r2SCAN meta-GGA gives tetragonal Ru2Al3 (I4/mmm, #139) (Os2Al3-type phase, stretched in the [110] direction under uniaxial stress conditions) (remark: past the first instability in r2SCAN) a minimum Ru–Al distance at maximum stress among atoms that are neighbors in the unstrained crystal of 2.45 Å, a d_max(Ru–Al) at peak stress over pairs that are neighbors at zero strain of 3.10 Å, a d_min(Al–Al) at peak stress (neighbor pairs of the unstrained lattice) of 2.55 Å, a max. Al-Al interatomic distance at max. stress (zero-strain neighbor list) of 3.44 Å, a d_min(Ru–Ru) at peak stress (neighbor pairs of the unstrained lattice) of 2.97 Å and a max. Ru-Ru interatomic distance at max. stress (zero-strain neighbor list) of 2.97 Å.
HSE06 hybrid DFT gives the complex formed by a N-on-O substitution and a Zn-on-Sn substitution in cassiterite (SnO2) (charge -2, spin 1/2, about C2v symmetry, nucleus: Zn with 1 N at 2.06 Å and 5 O at 2.06 to 2.14 Å, part of the defect, 2.06 Å from the atom with the most spin) (remark: the sign means little, as η is near 1) a ⁶⁷Zn electric quadrupole coupling e²qQ/h of 15.3 MHz and an EFG asymmetry parameter η of 1.
r²SCAN+rVV10//rev-vdW-DF2 predicts that the reaction MoHCp(CO)3* → MoCp(CO)3* + H* on Mo(110) precovered with 1.7 (Cp) per nm² (1.75 nm² cell) (remark: the same calculation in rev-vdW-DF2 missed its lab check on clean surfaces' barriers; an adsorbed state may be short-lived; it may split as it lands) has a forward barrier E_a,fwd, referenced to the adsorbed reactant of 0.00 eV.
PBEsol on r²SCAN geometries gives Ti interstitial in a-HfAl2O5 (ground-state site in each structural model, averaged over models) (remark: not checked against measurements; a learned potential made the glass) a transition level (4+/3+) above E_v of 2.64 eV and a transition level (3+/0) above E_v of 3.21 eV.
r²SCAN-D4//ωB97X-D3(BJ) predicts that the gas-phase ion-pair formation e⁻ + MnEt(CO)5 → MnEt(CO)4⁻ (rearranged) + CO⁺ + e⁻ (remark: not checked against measurements) has a thermochemical threshold E_th(0 K) of 13.23 eV.
r²SCAN ΔSCF on r²SCAN+rVV10 geometries predicts that an O atom (in a molecule with no bond to the surface; bonded to H and C; accepting an H bond from O, donating an H bond to O) of intact adsorbed MeOH on TiN(111), with a full layer of O in the places of the next N, and H on one O in three (coverage 1.08 per nm²) (remark: its lab check passed, but had no case like this; an idealized termination; the hole is probably overscreened in this small cell) has an O 1s core-level binding energy relative to E_F (calibrated against one experimental peak) of 533.58 eV.
PBE0-D3(BJ)/SMD//B3LYP-D4 predicts that the reaction of the F⁻ ion with SiH(SiH3)2-H (a cluster model of Si) in water that breaks the Si-H bond (no additional explicit H2O molecules, 1 mol/L etchant, associative route) (remark: this method missed its lab check; rough, as its top isn't a saddle; with so few waters the barrier may be far off) has a Gibbs free energy of activation ΔG‡ at 25 °C for the greatest climb from the reactants or any previously reached minimum of 96.0 kJ mol⁻¹ and a decadic logarithm of the Eyring–Polanyi rate per bond in s⁻¹ at 25 °C with etchant at 1 mol dm⁻³ of -4.0.
DFT (PBEsol) predicts that the band of the antisymmetric Si-C stretch of CH3 bonded to Si (mixed with the rock of CH3 bonded to Si; 2 modes per cell) at the reacting site after the step O-H* + SiMe3(NMe2) → O-SiMe3* + HNMe2 on Si0.5Ge0.5(100), with OH on each dimer's Si and H on its Ge, on alternate sides of the row (1.2 nm² cell) (remark: not checked against measurements; one random arrangement of the alloy; the product may have lower forms; rough, from few k-points) has an IR band intensity per simulation cell (sum over both field directions parallel to the surface) of 7.8 km/mol.
PBEsol on rescaled r²SCAN geometries gives an unsupported 3.11-nm-thick nanosheet with (111) faces, made of cubic Ir (Fm-3m, #225) (slab of 14 atomic layers, ordered F adlayer (7.8 atoms/nm²) on the top surface) (remark: not checked against measurements) a surface binding energy per adsorbed F atom with respect to ½ F2 (negative if favourable, not ZPE-corrected) of -2.35 eV.
DD-r²SCAN predicts that the complex formed by a C-on-O substitution and an Y-on-Al substitution in α-Al2O3 (R-3c, #167) (global-minimum configuration found for each charge state) (remark: the supercell may bias an open shell's anisotropy; not checked against measurements) has a formation energy sensitivity to equibiaxial tensile strain in the (001) plane for the defect with charge 0, ∂E_form/∂ε of -568 meV/%, a rate of change of the formation energy with uniaxial-stress tensile strain along [100], q = 0, lowest value over orientations of -237 meV/% and a highest slope of formation energy vs. tensile strain among defect orientations, uniaxial stress along [100], charge 0 of -169 meV/%.
HSE06 ΔSCF on r²SCAN+rVV10 geometries predicts that a surface Hf atom (bonded to 3 O and 4 F, and to N of the adsorbate; 1.8 Å below the adsorbate-free surface's top heavy atom) beside intact adsorbed NMe3 on fluorinated monoclinic HfO2(-111), with 18.3 F per nm² (coverage 0.76 per nm²) (remark: its lab check passed, but had no case like this; the surface is metastable, as it has a lower form; a bond of the surface opens; less sure for a transition metal in a compound) has a ΔE_B(Hf 4f7/2) relative to the substrate line of 1.11 eV.
DD-r²SCAN gives a Ti-on-Zn substitution in ZnSe (global-minimum configuration found for each charge state) (remark: not checked against measurements) a donor level (+/0) above E_v of 1.45 eV, a pressure coefficient of the (+1/0) transition level relative to the valence band maximum of -3 meV/GPa and a shift per unit pressure of the (+1/0) trap depth measured from the conduction band edge, E_C − E_T of 73 meV/GPa. Experimentally, ZnSe (F-43m) has a defect level above the valence band of 1.75 eV (for Ti, donor (0/+), substitutional on cation site).
HSE06 on r²SCAN geometries predicts that an O atom (bonded to 1 Ga and 3 Zn at 1.92 to 2.07 Å) in gallium zinc oxide (amorphous, 1 Ga per 2 Zn) (sample 6, generated by quenching, no defect introduced) (remark: such values missed their lab check; a learned potential made the glass) has a ¹⁷O quadrupole coupling constant (C_Q) of -2.23 MHz.
rev-vdW-DF2 with spin-orbit coupling predicts that a bilayer of GaSe-type In2SeTe (Se-In-In-Te from the bottom) in AbbA BaaB stacking (stacking listed bottom to top, anions in uppercase) (remark: not checked against measurements) has a computed electronic band gap of 0.48 eV.
r²SCAN+rVV10 gives the etch step (*N)SiF3 + H2O(g) → *NH + SiF3(OH)(g) (H2O breaking the last Si-N back bond; once the site has reacted with 2 HF) on amorphous Si3N4 with 4.3 NH2 and 4.3 NH per nm² (at the Si that starts bonded to F at 1.57, F at 1.58, F at 1.59 and N at 1.68 Å, whose 1.68 Å bond breaks, 1.16 nm² cell) (remark: one patch of a glass that a learned potential made; one site of one small amorphous model; the reference surface relaxed to a lower form; the surface is metastable, as it has a lower form) a vacuum-referenced highest occupied eigenvalue of the slab prior to the step of -5.09 eV and an energy of the lowest unoccupied state of the initial slab, referenced to vacuum of -0.94 eV.
PBEsol on HSE06 geometries gives a Cr-on-Hf substitution in ordered Hf0.5Zr0.5O2 (Pc, #7) (polar orthorhombic phase, Hf and Zr in alternate (001) planes, charge -1, spin 3/2, about C1 symmetry, nucleus: Zr with 7 O at 2.04 to 2.27 Å, 3.36 Å from the atom with the most spin) (remark: not checked against measurements) a C_Q(⁹¹Zr) of -22.3 MHz.
RPBE//r²SCAN+rVV10 gives the ligand transfer F* + SiI4 → I* + SiFI3, which hands I to a top Zn atom (originally bonded to 4 F and 1 O) on fluorinated wurtzite ZnO(10-10) with 11.9 F/nm² (surface area of 1.34 nm² per cell) (remark: r2SCAN+rVV10 missed its lab check on barriers; the surface is metastable, as it has a lower form) an intrinsic barrier from the adsorbed state of 0.63 eV, a saddle-point energy relative to the separated reactants of 1.21 eV, a barrier for the reverse step, starting from the adsorbed products of 1.75 eV and a maximum energy climb along the path through desorption, from any state to a later one of 1.21 eV.
r2SCAN meta-GGA gives a Ga atom (bonded to 5 O; to 4 O without the defect; 3.81 Å from the defect) at an O vacancy (charge +2; the missing O was bonded to 1 Ga and 2 Zn; nearest metals Zn at 1.8 Å, Zn at 1.8 Å, Ga at 2.9 Å, Zn at 3.1 Å and Zn at 3.5 Å) in gallium zinc oxide (amorphous, 1 Ga per 5 Zn) (remark: such values missed their lab check; a learned potential made the glass; the sign means little, as η is near 1) a NQCC C_Q for Ga-71 of 11.7 MHz and an EFG asymmetry parameter η of 0.97.
HSE06 on r²SCAN geometries predicts that SiGe (F-43m) with Mn on 6.25% of the Si sites (1.5×10²¹ cm⁻³) (ordered alloy, periodic array of neutral dopants, at the undoped r2SCAN lattice, no spin-orbit coupling) (remark: not checked against measurements; its carriers are neither clearly free nor bound; the valence band edge is ill-defined) has a computed mean energy of the majority-spin in-gap impurity band above the valence band maximum of 0.32 eV, a computed energy of the in-gap impurity band bottom in the majority-spin channel with respect to the valence band edge of 0.03 eV, a computed in-gap impurity band (IB) upper edge for majority spin (VBM = 0) of 0.91 eV, an electron filling of the in-gap majority-spin dopant band of 13 %, a weight of the majority-spin in-gap impurity states on the Mn site of 17 % and a weight of the majority-spin in-gap impurity band on the neighbors of Mn of 37 %.
HSE06 hybrid DFT predicts that a Mo-on-Zn substitution in zinc blende ZnS has a maximum stable charge state of 2 e and a lowest stable charge state q of -1 e.
DFT (PBEsol) predicts that adsorbed atomic H on the (110) surface of RuAl (Pm-3m) (unreconstructed, with the step along [1-11], on the vicinal (5 4 -1) surface with terraces 10.9 Å wide, one H per 10.3 Å of step, with H at the step, bonded to 1 Ru of the step's foot and 1 Ru of the terrace) has an adsorbate height above the unrelaxed step edge (lower of 2 distinct values) of -1.03 Å, an adsorbate height above the unrelaxed step edge (higher of 2 distinct values) of -1.00 Å, a Δx from the unrelaxed step edge toward the lower terrace, lowest of 2 distinct values of 2.32 Å, a lateral offset from the unrelaxed step edge toward the lower terrace, larger of 2 distinct values of 2.63 Å and a closest H-Ru contact of 1.77 Å.
optB86b-vdW on r²SCAN geometries predicts that Re impurity in tetragonal MoSi2 (I4/mmm, #139) (Δμ_i ≤ 0 and vacancy E_f ≥ 0 as the only bounds on the rich limits, no limits from other compounds) (remark: the same calculation in r2SCAN missed its lab check; may not be converged with the cell's size; this route is in doubt) has an equilibrium activation energy Q for diffusion via Mo vacancies in the Mo-rich limit, measured from its lowest-energy site of 9.54 eV and an activation energy for Mo-vacancy-mediated diffusion at equilibrium under Si-rich conditions, referenced to the most stable site of 8.16 eV.
HSE06 on r²SCAN geometries predicts that a Zn atom (bonded to 4 O; to 5 O without the defect; 3.64 Å from the defect) at an O vacancy holding one H (charge -1; as H on metal; the missing O was bonded to 1 In, 1 Ga and 1 Zn; nearest metals Zn at 1.5 Å, Ga at 1.8 Å, In at 2.0 Å, Ga at 2.7 Å and Zn at 3.5 Å) in amorphous indium gallium zinc oxide with an atomic ratio of In:Ga:Zn = 2:1:1 (remark: such values missed their lab check; a learned potential made the glass; the structure isn't a minimum in HSE06; it may ionize in a larger cell; metals trap two of the electrons, and in HSE06 such forms are almost never as stable as charge +1) has a ⁶⁷Zn quadrupole coupling C_Q (eQV_zz/h) of -26.0 MHz.
r2SCAN meta-GGA gives an In atom (with a share of the trapped electrons; neighbours O at 2.14, 2.22, 2.23 and 2.31 Å; nearest metal Ga at 2.74 Å; 2.18 Å from the defect) at an O vacancy (charge 0; the missing O was bonded to 1 In and 2 Ga; nearest metals Ga at 1.6 Å, Ga at 2.1 Å, In at 2.2 Å, Ga at 3.0 Å and Ga at 3.3 Å) in indium gallium oxide (amorphous, 1 In per 5 Ga) (remark: not checked against measurements; a learned potential made the glass; with the core hole its sign may differ) an In 1s XPS binding energy shift (initial-state approximation) referenced to the mean of all In sites in the defect-free film of 0.26 eV and an initial-state In 1s core-level shift (CLS) from the same atom's binding energy in the pristine structure of 0.01 eV.